First-principles data

the reaction SiI* + H* → HI* + Si* on Mo/Si-terminated tetragonal MoSi2(110) was studied in optB88-vdW//rev-vdW-DF2 (remark: the same calculation in rev-vdW-DF2 missed its lab check; no saddle was found on the path), where its energy of the proposed path's top above the separately adsorbed reactants equals 1.56 eV.
Cl_1 on Hf(0001) was studied in RPBE (remark: not checked against measurements; the program warned about an electronic state; the slab's magnetism may be an artefact), where its adsorption energy from the free atom (negative if bound) equals -4.612 eV.
Within r²SCAN on HSE06 geometries, the vacancy-Ti pair (v_O–Ti_Hf) in orthorhombic HfO2 (space group No. 29) (charge +1, spin 1/2, on the O site with 4 Hf at a mean 2.18 Å, about C1 symmetry, nucleus: Ti with 6 O at 1.91 to 2.30 Å, part of the defect and with the most spin) (remark: transition-metal guests' couplings missed their lab check; the electron may be partly the host's own; the orbital term is left out, and may be large; in a test radical the isotropic part was over 25% off the all-electron value) is found to have an axial ⁴⁷Ti hyperfine coupling b (A∥ = a + 2b) of 12.3 MHz.
An O atom (bonded to 2 Si at 1.63 to 1.65 Å with an angle of 123°; 3.4 Å from the defect's centre; 0.3 Å into the amorphous SiO2 from the interface) at interstitial H (charge 0; spin moment 1 μB; 0.1 Å into the 4H-SiC from the interface) in a stack of SiO2 layer on the 4H-SiC(1-100) surface was studied in PBEsol ΔSCF on HSE06 geometries (remark: atoms' shifts narrowly missed their lab check; one small model of the interface; the mean of any spin-split line), where its core-level O 1s binding-energy shift (relative to the same atom without the defect) equals -0.01 eV.
subsurface interstitial O under the Si-terminated ZrSi2(021) surface (axes c < a < b, the most weakly bound atom of an adsorbed layer of 4.9 O atoms/nm² (3 per cell), with the others left on the surface, most stable site up to 2.58 Å deep) was studied in rev-vdW-DF2 (remark: this method missed its lab check on pure metals), where its energy relative to O on the surface equals 1.02 eV.
Within HSE06-D3(BJ), the band of the O-H stretch of hydrogen-bonded OH bonded to Hf and Si (one mode per cell) at the reacting site after the step O-HfCl3* + H2 → O-HfHCl2* + HCl (earlier: HfCl4 binds at O-H and loses Cl as HCl) on α-cristobalite SiO2(101) surface with 4.9 single silanol groups per nm² (cell area 1.6 nm²) (remark: the product may have lower forms) is found to have a mean length of the stretching bonds of 0.971 Å.
Within GGA-PBEsol, the band of the Si-C stretch of CH3 bonded to Si (one mode per cell) at the reacting site after the step SiH3CH3(g) → SiH3* + CH3* (at two bonded surface atoms (bare Si and bare Si)) on Si(110) with adsorbed H covering the rest of the surface (cell area 1.3 nm²) (remark: the product may have lower forms) is found to have a mean length of the stretching bonds of 1.890 Å.
Within HSE06 on r²SCAN geometries, hexagonal ZnO (space group No. 186) (wurtzite, [0001] tension at a fixed hydrostatic pressure of 8 GPa, other stress components relaxed, stress and strain relative to the hydrostatic state) (remark: on a coarse k-mesh that may miss the band edges) is found to have a band gap (at r2SCAN's highest stress) of 1.13 eV.
The reaction Si-CH3 + CH3OH → Si-OCH3 + CH4 of one molecule with one Si-CH3 bond in porous organosilicate glass (SiCOH) with a CH3:Si ratio of 2:3 (Si27C18O45H54 model) (one bond chosen as representative, 1.84 Å long, coordination 3 O + 1 C at the attacked Si and 3 H + 1 Si at the leaving C, angles to the bond at that C 111°, 111°, 111°) was studied in r²SCAN+rVV10 (remark: this method missed its lab check on reaction energies; the glass is a bond-switching model), where its reaction energy (from the free gas and the empty glass, with the by-product removed to the gas, negative if favourable) equals -1.22 eV.
Within r2SCAN meta-GGA, an In atom (with a share of the trapped electrons; neighbours O at 2.07, 2.22 and 2.33 Å; nearest metal In at 3.06 Å; 4.11 Å from the defect) at interstitial H (charge -1; as a hydroxyl; nearest metals In at 2.3 Å, In at 2.4 Å, In at 2.7 Å, In at 2.9 Å and In at 2.9 Å) in a-In-Ga-O (cation ratio In:Ga = 3:1) (remark: not checked against measurements; a learned potential made the glass; metals trap two of the electrons, and in HSE06 such forms are almost never as stable as charge +1; without the cell's charged background, about 0.2 eV higher per unit of positive charge; with the core hole its sign may differ) is found to have an initial-state In 1s binding-energy shift (relative to its element's mean in the defect-free film) of 0.41 eV and an initial-state In 1s binding-energy shift (relative to the same atom without the defect) of 0.23 eV.
An O atom (bonded to 4 Ga at 1.92 to 2.10 Å) in amorphous In-Ga oxide (In:Ga = 1:5) (defect-free, quenched sample 7) was studied in r²SCAN with semicore states (remark: such values missed their lab check; a learned potential made the glass), where its quadrupole coupling C_Q of ¹⁷O equals -2.90 MHz.
Within r2SCAN meta-GGA, the La-Al pair (La_Hf–Al_Zr) in ordered Hf0.5Zr0.5O2 (space group No. 7) (polar o-phase, (001) planes stacked Hf/Zr/Hf/Zr, q = -2) (remark: such values missed their lab check) is found to have an initial-state O 1s binding-energy shift from the perfect crystal (one atom 4.2 Å from the defect's centre) of -0.55 eV.